Simulation summary

[RPBE] As-doped Cu Σ5 (310)[001] symmetric tilt grain boundary (fcc), one segregated atom for every 0.81 nm² of boundary (remark: only its sign in r2SCAN was checked against measurements): change in Griffith work of interfacial separation per solute atom (Rice-Wang, negative if embrittling), solute at the energetically preferred site on either fracture surface = -0.96 eV
[RPBE] bcc Mo symmetric tilt Σ9 (114)/[1-10] GB with Br solute, one segregated atom for every 0.84 nm² of boundary (remark: only its sign in r2SCAN was checked against measurements): change in Griffith work of interfacial separation per solute atom (Rice-Wang, negative if embrittling), solute at the energetically preferred site on either fracture surface = -4.70 eV